Simulation summary

crystal & functional & smallest cross-interface atomic separation [Å] & interfacial dipole energy [eV] \\
\hline
Fd-3m LaNi2(110) on F-43m AlAs(110) & r2SCAN+rVV10 & 2.30 & -1.99 \\
Fm-3m InTe(110) on I-42d CuAlTe2(110) & r2SCAN+rVV10 & 2.64 & -0.256 \\